MACE-MPA-0 (machine-learned potential) gives cubic NbNi$_3$ [Pm$\bar{3}$m, #221] a speed of sound (longitudinal, polycrystalline) of 5.812 km s⁻¹, a polycrystalline transverse sound velocity of 2.908 km s⁻¹ and a Debye temperature from elastic constants of 417.2 K.